Calculated properties

compound & case & functional & d(C_ads–Ru_surf), shortest [angstrom] & d(H_ads–Ru_surf), shortest [angstrom] & d$_{max}$(C-C) within the adsorbate [angstrom] & longest ruthenium-carbon bond length in the adsorbate [angstrom] & length of the C–H bond in the adsorbed state [angstrom] \\
\hline
Ru(EtCp)2 adsorbed on Ru(0001) precovered with 3.8 NH per nm² & 1.59 nm² cell & rev-vdW-DF2 & 2.35 & 1.93 & 1.53 & 2.24 & 1.16 \\